DFT results

rhombohedral FeMn3Si4 (R3), (10-11) facet; r²SCAN; adsorption energy of H by r2SCAN -0.26 eV; adsorption energy of N by r2SCAN -0.48 eV; adsorption energy of H less that of N by r2SCAN 0.22 eV
rhombohedral WLa6O12 (R-3); HSE; volume 15.9 Å³/atom